First-principles data

Task: estimate the HSE06 hybrid DFT result for an In-for-Bi substitution (InBi) in rhombohedral bismuth telluride.
Answer: distance from the In atom to its nearest neighbour, Te (charge -2) 3.13 Å and displacement of the In atom from the lattice site (charge -2) 0.02 Å